Computed values

tetragonal Sc2NbZn in No. 123 by N12 => mean atomic volume 19 Å³ per atom
cubic LaYAg2 in No. 225, (1 1 0) surface plane, slab thickness = 5.2 Å by PET-MAD-S 1.6 (machine-learned potential) => γ_surf 0.9 J m⁻²
monoclinic SiSn in No. 10, neutral Sn-site vacancy (next to 3 Si and 1 Sn), 24-atom simulation cell by N12 => N(E) within ~0.4 eV of EF 0.261 states/eV per atom
BaPt4In6 in P-6m2 by optB88-vdW => N(E) within ~0.4 eV of EF 0.367 states/eV per atom